DFT results

Formula & Symmetry & Functional & Remark & net spin moment [Bohr magnetons per atom] & experimental value \\
\hline
CoGe₂La & R3̄m & r2SCAN meta-GGA & the magnetic order is undecided & 0.1 & - \\
SrAgBi2O6 & Cmmm & DFT (PBEsol) & - & 0.0 & - \\
IrScY & Pnma & r2SCAN meta-GGA & - & 0.0 & - \\
Pd₂Si₂Sr & I4/mmm & DFT (PBEsol) & - & 0.0 & - \\
B₂C₂HfZr₂ & R3̄m & r2SCAN meta-GGA & - & 0.0 & - \\
semi-Heusler CuMnSb & - & r2SCAN meta-GGA & - & 0.0 & - \\
FOSb & Pnma & r2SCAN meta-GGA & - & 0.0 & - \\
HfLi₂MgS₄ & I4̄ & r2SCAN meta-GGA & - & 0.0 & - \\
ILa₂Ru & P6₃/mmc & r2SCAN+rVV10 & - & 0.0 & - \\
Hf3RuB4 & Pmmm & r2SCAN meta-GGA & - & 0.0 & - \\
L21 AlPd₂Zr & - & r2SCAN+rVV10 & - & 0.0 & - \\
CsHf₂O₆Sm & Pmc2₁ & r2SCAN meta-GGA & 4f moments left out & 0.0 & - \\
H₂Na₂O & P2₁/m & r2SCAN meta-GGA & - & 0.0 & - \\
LiS₄Sn₂ & C2/m & r2SCAN meta-GGA & - & 0.0 & - \\
BaClKS & R3m & vdW-DF-cx & - & 0.0 & - \\
GaS & Pnnm & r2SCAN meta-GGA & - & 0.0 & - \\
F₇K₂V & Imm2 & r2SCAN+rVV10 & - & 0.0 & - \\
K2Cu3S3 & P63/mcm & r2SCAN+rVV10 & - & 0.0 & - \\
Ge₃KO₉Ta & P6̄c2 & r2SCAN+rVV10 & - & 0.0 & - \\
TlSbO3 & R-3 & optB86b-vdW & - & 0.0 & - \\
AsIrLa & P2₁3 & r2SCAN+rVV10 & - & 0.0 & - \\
HfCu2P2 & P-3m1 & r2SCAN meta-GGA & - & 0.0 & - \\
EuP₁₂Ru₄ & Im3̄ & r2SCAN meta-GGA & - & 0.4 & saturation moment per atom = 0.35 μB (filled skutterudite, single crystal, 2 K, near saturation at 0.3 T) \\
NiOsSb₄ & P2₁/c & r2SCAN meta-GGA & - & 0.0 & - \\